Simulation summary

Compound & Symmetry & Theory & Mixing enthalpy with respect to F-43m MgLaZnIn and F-43m MgLaCdIn [meV/atom] \\
\hline
Mg2La2ZnCdIn2 & P-4m2 & r2SCAN meta-GGA & 0.310 \\
Mg4La4ZnCd3In4 & P-43m & r2SCAN+D3(BJ)+SOC & -0.010 \\